| crystal | symmetry | system | functional | remark | result |
|---|---|---|---|---|---|
| amorphous InGaZnO_x (In/Ga/Zn molar ratio 1/3/6) | - | Ga atom (bonded to 4 O and 1 H; to 4 O without the defect; 1.90 Å from the defect) at an O vacancy holding one H (charge -1; as H on metal; the missing O was bonded to 2 Ga and 2 Zn; nearest metals Ga at 1.3 Å, Zn at 1.8 Å, Zn at 2.0 Å, Zn at 3.1 Å and Ga at 3.6 Å) | r²SCAN | not checked against measurements; a learned potential made the glass; metals trap two of the electrons, and in HSE06 such forms are almost never as stable as charge +1; includes a lasting rearrangement of the glass; without the cell's charged background, about 0.2 eV higher per unit of positive charge; with the core hole its sign may differ | Ga 1s binding energy shift in the initial-state approximation, relative to the Ga mean in the pristine film -0.34 eV; defect-induced initial-state shift in the Ga 1s binding energy of the same atom -0.05 eV |
| Pb-doped monoclinic HfO2 (P21/c) with Pb on 6.25% of cation sites and charge-compensating vacancies on 3.12% of O sites | - | zero pressure, one Hf30Pb2O62 SQS | r²SCAN | not checked against measurements | energy referenced to the polar Pca21 structure -24.4 meV per formula unit |
| Ga dangling bond (backed by three N) with added OH near the interface of SiO2 on the polar faces of GaN | - | 0.7 Å from the SiO2/Ga-face GaN(0001) interface (interface 1), on the GaN side | HSE | one site in one model; the site was built around H, so may be tight; a lower structure may be missing; the defect moves or rebonds away from this site; not checked against measurements | passivation reaction energy (negative if exothermic) exchanging atoms with O2 molecules and H2 molecules (Fermi level at mid-gap of GaN) -3.85 eV; passivation reaction energy (negative if exothermic) from H2O, releasing 1/2 H2 (Fermi level at mid-gap of GaN) -1.23 eV |
| ion-pair process e⁻ + Pt(CO)2(PH3) → [Pt(CO)(PH3)]⁻ + [CO]⁺ + e⁻ (gas phase) | - | - | ωB97M-V//ωB97X-D3(BJ) | not checked against measurements; unsure, as CCSD(T) disagrees | thermochemical threshold E_th(0 K) 15.11 eV |
| the gas-phase dissociative ionization e⁻ + GeF3Br → GeF2Br⁺ + F + 2 e⁻ | - | - | CCSD(T)//ωB97X-D3(BJ) | not checked against measurements | thermochemical threshold E_th(0 K) 14.42 eV |
| amorphous In-Ga-Zn oxide (In:Ga:Zn = 4:1:1) | - | O atom (neighbours Zn at 1.91 Å (which has 4 O), In at 2.10 Å (6 O), In at 2.24 Å (5 O), In at 2.36 Å (6 O); 3.84 Å from the defect) at an O vacancy holding one H (charge -1; as H on metal; the missing O was bonded to 2 In and 2 Ga; nearest metals Ga at 1.8 Å, Ga at 2.2 Å, In at 2.3 Å, In at 2.3 Å and Ga at 3.4 Å) | LAK on r2SCAN geometries | such values missed their lab check; a learned potential made the glass; the structure isn't a minimum in HSE06; it may ionize in a larger cell; metals trap two of the electrons, and in HSE06 such forms are almost never as stable as charge +1 | electric quadrupole coupling constant C_Q of the O-17 nucleus -4.29 MHz; EFG asymmetry parameter η 0.53 |
| the reaction SiHF2* → SiF2* + H* on Si-terminated tetragonal MoSi2(112) | - | - | rev-vdW-DF2 | this method missed its lab check; no saddle, as the path falls straight to the products | E_max(proposed path) − E(adsorbed reactant) 0.37 eV |
| pristine p(2×2)-reconstructed Si(100) with buckled dimers | - | surface Si atom (bonded to 3 Si, and to O of the adsorbate; 0.4 Å below the adsorbate-free surface's top heavy atom) beside reacted W(CO)6 (split into C5O5W (on Si) and CO (on Si)), surface coverage 0.85 nm⁻² | r2SCAN ΔSCF on r2SCAN+rVV10 geometries | its lab check passed, but had no case like this; other products may be lower | Si 2p3/2 BE (vs. E_vac of the adsorbate-free surface, one-point calibration to experiment) 105.22 eV; Si 2p3/2 CLS relative to the substrate component 0.97 eV; Si 2p3/2 initial-state shift vs. the substrate line 0.88 eV; Si 2p3/2 XPS shift due to final-state effects, measured from the substrate's own peak 0.09 eV |
| Mo | Im-3m | step along [01-1] (that of faces tilted towards (111)) on the (211) surface, unreconstructed, one layer high, from the vicinal (433) surface with terraces 6.3 Å wide, for the Mo atom with 12 neighbours within 3.25 Å | GGA-PBEsol | - | atomic shift from the bulk-truncated position perpendicular to the vicinal plane (positive toward the vacuum) 0.01 Å; mean bond strain with respect to the bulk crystal -1.5 %; centroid of the occupied d-projected DOS with respect to E_F -2.66 eV |
| amorphous InGaZnO_x (In/Ga/Zn molar ratio 1/4/1) | - | O atom (bonded to 2 In and 1 Ga; 3.24 Å from the defect) at an O vacancy (charge +2; the missing O was bonded to 1 In and 2 Ga; nearest metals Ga at 2.6 Å, In at 2.7 Å, Ga at 3.1 Å, Ga at 3.3 Å and Zn at 3.4 Å) | HSE06 on r2SCAN geometries | such values missed their lab check; a learned potential made the glass; includes a lasting rearrangement of the glass | electric quadrupole coupling constant C_Q of the O-17 nucleus 5.98 MHz |
| silver (Ag) | Fm-3m | substitutional B (B_Ag) in the off-centre configuration | RPBE + defect scattering theory | - | specific residual resistivity (dilute limit) 6.50 μΩ cm per at.% |
| TiO2:Pb (rutile, 1 Pb_Ti + 1 V_O in 8 f.u.) | - | energetically preferred among the configurations studied, no residual stress, space group No. 8 (Cm), a ≤ b (ideal rutile host axes), monodomain at 0 K with strain held fixed | r2SCAN+rVV10 with PBEsol's Born charges and ε∞ | this method missed its lab check; the rutile cell is partly reconstructed; the cell is polar, so this may be a frozen ferroelectric's response; undoped rutile TiO2 comes out much too soft | lowest principal value of the static dielectric constant κ 47.8; intermediate principal component of the diagonalized static dielectric tensor 53.3; largest eigenvalue of the static dielectric tensor 60.1 |